| Compound | Case | Theory | Remark | Result |
|---|---|---|---|---|
| a 5-layer stack of H-MoTe2 in AbA BcB AbA BcB CaC stacking | sites lettered from the bottom, anions in capitals | optB86b-vdW | not checked against measurements; sensitive to the choice of valence shells | interlayer spacing between layers 1 and 2 from the bottom (nearest atomic planes) 3.445 Å; interlayer spacing between layers 2 and 3 from the bottom (nearest atomic planes) 3.449 Å; interlayer spacing between layers 3 and 4 from the bottom (nearest atomic planes) 3.449 Å; interlayer spacing between layers 4 and 5 from the bottom (nearest atomic planes) 3.445 Å |
| 6-layer WS₂ stacked AbA BcB CaC BcB CaC BcB from bottom to top | site order: bottom to top, uppercase = anion | r2SCAN+rVV10 | - | interlayer spacing between layers 1 and 2 from the bottom (nearest atomic planes) 3.130 Å; interlayer spacing between layers 2 and 3 from the bottom (nearest atomic planes) 3.119 Å; interlayer spacing between layers 3 and 4 from the bottom (nearest atomic planes) 3.117 Å; interlayer spacing between layers 4 and 5 from the bottom (nearest atomic planes) 3.118 Å; interlayer spacing between layers 5 and 6 from the bottom (nearest atomic planes) 3.129 Å |
| 4L GaS (AbbA/BccB/CbbC/BaaB) | site order: bottom to top, uppercase = anion | DFT (LDA) | not checked against measurements | interlayer spacing between layers 1 and 2 from the bottom (nearest atomic planes) 3.015 Å; interlayer spacing between layers 2 and 3 from the bottom (nearest atomic planes) 3.058 Å; interlayer spacing between layers 3 and 4 from the bottom (nearest atomic planes) 3.015 Å |
| 5-layer stack of InSe in AbbA CaaC BccB CaaC AbbA stacking | site order: bottom to top, uppercase = anion | rev-vdW-DF2 | not checked against measurements; sensitive to the choice of valence shells | interlayer spacing between layers 1 and 2 from the bottom (nearest atomic planes) 3.012 Å; interlayer spacing between layers 2 and 3 from the bottom (nearest atomic planes) 3.008 Å; interlayer spacing between layers 3 and 4 from the bottom (nearest atomic planes) 3.008 Å; interlayer spacing between layers 4 and 5 from the bottom (nearest atomic planes) 3.012 Å |